| Compound | Symmetry | Method | Remark | Mixing enthalpy with respect to P63/mmc BiNi and P63/mmc SbNi [meV per atom] |
|---|---|---|---|---|
| Bi5SbNi6 | R32 | PBE | doubtful: it includes the strain energy of another functional's geometry | 2.741 |